Calculated properties

## Cs3SnSb3 (Cm, monoclinic)
r2SCAN results
lattice parameter a: 19.12 Å
unit-cell edge length b: 4.423 Å
lattice constant c: 7.590 Å
density: 4.607 g/cm3
average nearest-neighbor distance: 3.332 Å
mean interatomic distance between antimony and its 2 nearest neighbouring atoms: 2.902 Å

## Sc3GeS2 (P-3m1, trigonal)
r2SCAN results
lattice parameter a: 3.759 Å
lattice constant c: 9.270 Å